Computed values

TaCr (space group P63/mmc) | DFT-r2SCAN | D(EF): 0.63 per eV per atom
Ca3Pd2Sb3 (space group Cmcm) | DFT-r2SCAN | D(EF): 0.26 per eV per atom
Zr4In2CN (space group P-3m1) | DFT-r2SCAN | D(EF): 0.34 per eV per atom
TaNiB2 (space group Pnma) | DFT-r2SCAN | D(EF): 0.21 per eV per atom